Simulation summary

| Formula | Space group | Theory | Result |
|---|---|---|---|
| hexagonal CuSb$_{3}$Zr$_{5}$ | P6$_{3}$/mcm, #193 | r²SCAN | pressure derivative of the highest mode frequency 3.6 cm-1/GPa; γ$_{i}$ of the highest-frequency mode 1.67; minimum Grüneisen coefficient of vibrational modes with wavenumbers of at least 50 cm-1 0.8; bulk modulus 124 GPa |
| orthorhombic CdCu$_{2}$S$_{2}$Se$_{2}$Sn | Fmm2, #42 | r²SCAN | pressure derivative of the highest mode frequency 7.1 cm-1/GPa; γ$_{i}$ of the highest-frequency mode 1.49; minimum Grüneisen coefficient of vibrational modes with wavenumbers of at least 50 cm-1 -2.3; bulk modulus 66 GPa |
| hexagonal lithium borocarbide | P6$_{3}$/mmc, #194 | r²SCAN | pressure derivative of the highest mode frequency 6.2 cm-1/GPa; γ$_{i}$ of the highest-frequency mode 0.67; minimum Grüneisen coefficient of vibrational modes with wavenumbers of at least 50 cm-1 0.14; bulk modulus 129 GPa |
| orthorhombic Bi$_{2}$O$_{5}$Ti | Cmc2$_{1}$, #36 | r²SCAN | pressure derivative of the highest mode frequency -8.8 cm-1/GPa; γ$_{i}$ of the highest-frequency mode -0.39; bulk modulus 39 GPa |